Simulation summary

Crystal & Symmetry & System & Method & Remark & Result & experiment \\
\hline
monoclinic Pb6SSe5 & C2/m, no. 12 & - & PET-OMAD-S (machine-learned potential) & - & frequency of the lowest Γ-point optical mode (negative values denote imaginary frequencies) 35.67 cm-1 & - \\
tetragonal CuPbTi2 & P4/mmm, no. 123 & - & HSE12s & - & frequency of the lowest Γ-point optical mode (negative values denote imaginary frequencies) 80.75 cm-1 & - \\
cubic cobalt distannide & Fm-3m, no. 225 & (001)-plane biaxial strain: -1% & MACE-MPA-0 (machine-learned potential) & - & frequency of the lowest Γ-point optical mode (negative values denote imaginary frequencies) 144.8 cm-1 & - \\
monoclinic ordered BCl1.5I1.5 & Pm, no. 6 & at 4.5 GPa & HSE06+D3 & - & frequency of the lowest Γ-point optical mode (negative values denote imaginary frequencies) 40.97 cm-1 & - \\
epsilon-elemental iron & - & +2.25% shear deformation between [0001] and [1-100] & vdW-DF-cx & - & frequency of the lowest Γ-point optical mode (negative values denote imaginary frequencies) 241.7 cm-1 & - \\
omega-phase titanium & - & - & MEAM (force field) & - & frequency of the lowest Γ-point optical mode (negative values denote imaginary frequencies) 75.30 cm-1 & - \\
tetragonal Mo3Nb2 & I4/mmm, no. 139 & - & r2SCAN & - & frequency of the lowest Γ-point optical mode (negative values denote imaginary frequencies) 109.5 cm-1; basal-plane ρe-ph at room temperature 4.993 uOhm cm; c-axis ρe-ph at room temperature 6.232 uOhm cm; electron-phonon coupling parameter 0.266; electron mean free path at room temperature 16.74 nm & Nb0.4Mo0.6 (alloy, bcc, Im-3m): electron–phonon coupling constant 0.31 (by McMillan's formula) \\
orthorhombic Lu3MgO & Pmmm, no. 47 & - & PBEsol & - & frequency of the lowest Γ-point optical mode (negative values denote imaginary frequencies) 75.31 cm-1; electron-phonon coupling parameter 0.404; electron mean free path at room temperature 4.935 nm & - \\
LiTlS & P3m1 & - & PET-OMat-S (machine-learned potential) & - & frequency of the lowest Γ-point optical mode (negative values denote imaginary frequencies) 91.42 cm-1 & - \\
orthorhombic PdV5 & Cmmm, no. 65 & at 4.5 GPa & MEAM (force field) & doubtful: it relaxed to a cell whose proportions differ from the given one's by over 8% & frequency of the lowest Γ-point optical mode (negative values denote imaginary frequencies) 141.5 cm-1 & - \\
CsCl-type CoSi & Pm-3m & -0.5% uniaxial strain along [001] & PET-OMat-S (machine-learned potential) & - & frequency of the lowest Γ-point optical mode (negative values denote imaginary frequencies) 263.4 cm-1 & - \\
trigonal Br6Cs2MnPb & P-3m1, no. 164 & - & PBEsol & - & frequency of the lowest Γ-point optical mode (negative values denote imaginary frequencies) 23.74 cm-1 & - \\
Rb2Li2ThO4 & C2/m & - & PBEsol & - & frequency of the lowest Γ-point optical mode (negative values denote imaginary frequencies) 41.83 cm-1; one-third of the trace of the high-frequency dielectric tensor 3.482; orientationally averaged refractive index in the long-wavelength limit 1.866 & - \\
Ti2CSi & P63/mmc & +1.5% biaxial strain in the (0001) plane, other dimensions held & PBEsol & - & frequency of the lowest Γ-point optical mode (negative values denote imaginary frequencies) 117.3 cm-1 & - \\
Mo2W5 & R-3m & on the lattice of Ta2W5 & r2SCAN & - & frequency of the lowest Γ-point optical mode (negative values denote imaginary frequencies) 138.0 cm-1 & - \\
trigonal C2Hf3N & P-3m1, no. 164 & +5.4% shear deformation between [0001] and [1-100] & SevenNet-0 (machine-learned potential) & - & frequency of the lowest Γ-point optical mode (negative values denote imaginary frequencies) 83.89 cm-1 & - \\
tetragonal CoGa4Ge4Ni3 & I-42m, no. 121 & under uniaxial strain of -1.2% in the [110] direction & PET-OMat-S (machine-learned potential) & - & frequency of the lowest Γ-point optical mode (negative values denote imaginary frequencies) 84.66 cm-1 & - \\
hexagonal Al2CuPt & P-6m2, no. 187 & - & PBEsol & - & frequency of the lowest Γ-point optical mode (negative values denote imaginary frequencies) 82.67 cm-1; basal-plane ρe-ph at room temperature 20.61 uOhm cm; c-axis ρe-ph at room temperature 8.428 uOhm cm; electron-phonon coupling parameter 0.490; electron mean free path at room temperature 9.187 nm & - \\
trigonal LaLiTe2 & P3m1, no. 156 & - & PET-OMat-S (machine-learned potential) & - & frequency of the lowest Γ-point optical mode (negative values denote imaginary frequencies) 70.16 cm-1 & - \\
hexagonal Ba3La & P-6m2, no. 187 & - & vdW-DF3-opt1 & - & frequency of the lowest Γ-point optical mode (negative values denote imaginary frequencies) 22.98 cm-1 & - \\
tetragonal AgTi4 & I4/mmm, no. 139 & - & HSE06 & - & frequency of the lowest Γ-point optical mode (negative values denote imaginary frequencies) 103.9 cm-1 & - \\
monoclinic ordered Cd0.25Zn0.75WO4 & P2, no. 3 & (100)-plane biaxial strain: +1% & PBEsol & - & frequency of the lowest Γ-point optical mode (negative values denote imaginary frequencies) 65.85 cm-1; one-third of the trace of the high-frequency dielectric tensor 5.289; orientationally averaged refractive index in the long-wavelength limit 2.300 & - \\
cubic lithium hexafluoroniobate & Fm-3m, no. 225 & - & PBEsol & doubtful: two programs disagree under PBEsol & frequency of the lowest Γ-point optical mode (negative values denote imaginary frequencies) -26.62 cm-1 & - \\
trigonal Mo5Ta & P-3m1, no. 164 & - & HSE06 & - & frequency of the lowest Γ-point optical mode (negative values denote imaginary frequencies) 175.4 cm-1 & - \\
CrB-type yttrium monosilicide & - & (100)-plane biaxial strain: -1.5% & r2SCAN & - & frequency of the lowest Γ-point optical mode (negative values denote imaginary frequencies) 153.8 cm-1 & - \\
orthorhombic AgW5 & Cmmm, no. 65 & - & PET-OMat-S (machine-learned potential) & - & frequency of the lowest Γ-point optical mode (negative values denote imaginary frequencies) 64.98 cm-1 & - \\
Zn2Sn2Bi3As & C2 & - & r2SCAN & - & frequency of the lowest Γ-point optical mode (negative values denote imaginary frequencies) 36.37 cm-1 & - \\
FePtNi & I4mm & +2.4% biaxial strain in the (110) plane & PET-OMat-S (machine-learned potential) & - & frequency of the lowest Γ-point optical mode (negative values denote imaginary frequencies) 104.8 cm-1 & - \\
monoclinic AlAs2B3N2 & Cm, no. 8 & - & r2SCAN & - & frequency of the lowest Γ-point optical mode (negative values denote imaginary frequencies) -313.2 cm-1 & - \\
cubic AgNi4W & F-43m, no. 216 & - & HSE06 & - & frequency of the lowest Γ-point optical mode (negative values denote imaginary frequencies) -27.03 cm-1 & - \\
FeRh3Al2 & P4/mmm & -3% uniaxial strain along [100] & r2SCAN & - & frequency of the lowest Γ-point optical mode (negative values denote imaginary frequencies) 118.7 cm-1 & - \\
trigonal CdLaSi2 & P-3m1, no. 164 & - & HSE06 & - & frequency of the lowest Γ-point optical mode (negative values denote imaginary frequencies) 49.34 cm-1 & - \\